[a photodiode's simulation (drift-diffusion, with HSE06's gap and AMSET on r2SCAN's bands)] InLu₃O₆ (space group Ia3̄, cubic), wavelength: 193, thickness: 1200, diameter: 40, bias: 3, gap: HSE06, bands: semilocal: PD bandwidth = 16.96 GHz, quantum efficiency η at λ = 193 nm = 100 %, product of 3 dB bandwidth and QE = 16.96 GHz, saturation photocurrent per unit area = 2029.9 A/cm²
[r²SCAN] MoW (space group Cmmm, orthorhombic), (111) face: surface energy σ = 3.28 J/m^2
[HSE] Rb2BeSnTe4 (space group C2/c): theoretical E_gap = 1.12 eV
[r2SCAN+rVV10] AuBa₂P (space group Fm3̄m, cubic): mean atomic volume = 29.9 A^3/atom
[HSE] SnWO4 (space group Pnna): total magnetic moment per atom = 0.00 μB per atom
[phonons at Γ and the response to a field (r2SCAN+rVV10)] Au₃AsS₃ (space group R3c, rhombohedral), temperature: 600, bands: hse06, carriers: electrons, doping: 19: DC dielectric constant specified in the AMSET settings = 10.2, effective PO phonon energy ħω_PO = 23 meV
[r²SCAN] BeCu₂SiSe₄ (space group I4̄2m, tetragonal): K_0 = 76 GPa
[the Boltzmann equation for a metal (on r2SCAN's electron-phonon coupling, with PBEsol's spin-orbit correction)] Mg2HfAlB8 (space group P6/mmm), spin-orbit: if heavy: phonon-limited electrical resistivity at 300 K = 7.97 μΩ cm, electrical resistivity due to phonon scattering at 300 K in the direction of highest conductivity (r²SCAN plus any spin-orbit coupling correction) = 6.07 μΩ cm, ratio of worst-direction to best-direction resistivity in r2SCAN, after any SOC correction = 3.53, r2SCAN electron mean free path at 300 K, including any spin-orbit correction = 26.0 nm, electron transport relaxation time τ_tr at 300 K (Drude model, r2SCAN, incl. any SOC correction) = 25.1 fs, ρ(300 K) for 8 nm × 8 nm wire (r2SCAN, SOC-corrected where applicable) = 17.2 μΩ cm